{"formula": "Co₃MnO₁₆P₄", "sg": "No. 6", "xc": "r²SCAN+U", "net moment [μB/atom]": 0.00}